At the LAK on r2SCAN geometries level, an O atom (bonded to 2 Ga and 1 Zn; 3.82 Å from the defect) at an O vacancy (charge +2; the missing O was bonded to 1 In, 1 Ga and 2 Zn; nearest metals Zn at 2.2 Å, Zn at 2.4 Å, In at 2.4 Å, Ga at 3.0 Å and In at 3.6 Å) in amorphous-phase InGaZnO₄ (remark: such values missed their lab check; a learned potential made the glass; includes a lasting rearrangement of the glass) shows a NQCC C_Q for ¹⁷O of 3.76 MHz.